La-Ag-Cu compound La$_2$AgCu (space group Pmc2$_1$) | BEEF-vdW | calculated band gap 0.00 eV
strontium iron boride SrFeB (space group P4/nmm), (1 0 0) face, thickness t = 3.7 Å | HSE06 | calculated band gap 0.00 eV
Ca$_5$Se$_4$Te (space group I4/m) | PBEsol | calculated band gap 1.72 eV
thallium tantalum selenide TlTaSe$_3$ (space group Pnma), (0 1 0) face, thickness t = 7.2 Å | TM | calculated band gap 1.75 eV
Bi2Sb2STe5 (space group P2/m), sheet, 2 layers | HSE06+D3 | calculated band gap 0.84 eV
titanium copper boride TiCuB (space group Cmcm), (0 0 1) face, thickness t = 7.5 Å | HSE06 | calculated band gap 0.00 eV
lithium thallium titanium chloride LiTl$_2$TiCl$_6$ (space group P$\bar{3}$m1), (10$\bar{1}$0) face, thickness t = 11.9 Å | PBEsol+DMFT | calculated band gap 0.94 eV
rubidium palladium fluoride Rb$_2$PdF$_6$ (space group Fm$\bar{3}$m), (1 1 1) face, thickness t = 14.8 Å | HSE06 | calculated band gap 4.77 eV